First-principles data

With PBEsol, we obtain for Mg solute atom at the Σ9 (114) symmetric tilt grain boundary about the [1-10] axis in body-centred cubic Mo (1 solute atom per 0.84 nm²) (remark: only its sign in r2SCAN was checked against measurements) a Δ(2γ_int) per solute atom in the Rice-Wang model, solute in the as-cleaved position (negative = embrittling) of -0.85 eV.
Calculations on B-for-Si substitution at the CSL interface of tetragonal MoSi2(110) and WC-type TaN(0001) (Ta-terminated) (A = 0.71 nm² per solute, coincidence lattice of 4:9 surface meshes, azimuthal rotation 0.1°, TaN strained by 2.8% and 2.5%) with PBEsol (remark: the same calculation in r2SCAN missed its lab check; an idealized interface, with no sites tried inside the TaN; the conductor would break within itself first) yield a change in Griffith work of interfacial separation per solute atom (Rice-Wang, negative if embrittling), solute on the MoSi2 fracture surface of 0.99 eV.
With PBEsol, we obtain for Cl substituting for Co at the coincidence interface of B20 CoSi(001) with N-terminated TiN(111) (one solute atom per 1.15 nm², matched at 6:15 surface cells, rotated by 0°, TiN strained by 1.5% and -2.4%) (remark: the same calculation in r2SCAN missed its lab check; an idealized interface, with no sites tried inside the TiN; the interface was relaxed in a higher electronic state) a change in Griffith work of interfacial separation per solute atom (Rice-Wang, negative if embrittling), solute on the CoSi fracture surface of -3.22 eV.
Calculations on P replacing Si at the (211) twin in C11b-structured MoSi2 (1 solute atom per 0.85 nm²) with RPBE (remark: not checked against measurements) yield a Rice-Wang change in cleavage work per impurity atom (negative when embrittling), impurity at its minimum-energy site on either cleaved surface of -0.75 eV.
With r²SCAN, we obtain for Pd at the Σ9 symmetric tilt grain boundary with [1-10] tilt axis and (221) habit plane in fcc Cu (1 solute atom per 0.77 nm²) (remark: only its sign was checked against measurements) a Rice-Wang change in cleavage work per impurity atom (negative when embrittling), impurity at its minimum-energy site on either cleaved surface of -0.03 eV and a change in the Griffith work of interfacial separation due to the solute (most stable site on either fracture surface) of -0.01 J/m2.
Calculations on Cl substituting for Ru at the Σ3 (111)[1-10] symmetric tilt grain boundary in CsCl-type RuAl (one solute atom per 0.62 nm²) with RPBE (remark: not checked against measurements; the fracture surfaces are metastable) yield a Rice-Wang change in cleavage work per impurity atom (negative when embrittling), impurity at its minimum-energy site on either cleaved surface of -5.22 eV.
With r²SCAN, we obtain for H at the Mo(110)/Ti(0001) coincidence interface (interfacial solute density of one atom per 1.05 nm², 15:14 surface cells in coincidence at 0.4°, titanium layer strained by 1.4% and -0.6%) (remark: this method missed its lab check; an idealized interface, with no sites tried inside the Ti; the partner has distorted; the host has moments that may be an artifact) a Rice-Wang change in work of separation per solute atom, solute on the Ti fracture surface (negative if embrittling) of -0.43 eV and a segregation-induced change in ideal work of fracture per unit area, solute ending up on the Ti fracture surface of -0.07 J/m2.
Calculations on P at the Σ9 symmetric tilt grain boundary with [1-10] tilt axis and (114) habit plane in fcc Ir (1 solute atom per 1.25 nm²) with RPBE (remark: only its sign in r2SCAN was checked against measurements; the parted cell's thin grains changed as it relaxed) yield a Rice-Wang change in cleavage work per impurity atom (negative when embrittling), impurity at its minimum-energy site on either cleaved surface of -1.59 eV.